OH on δ-Ni2Si(100) in the b < a < c setting, Ni-terminated, precovered with Si (15.3 nm⁻²) (slab area 1.05 × 10⁻¹⁴ cm² per cell) was studied in rev-vdW-DF2, where its closest O(ads)–Si(surf) contact equals 1.69 Å and its O–H bond length in the adsorbate equals 0.97 Å.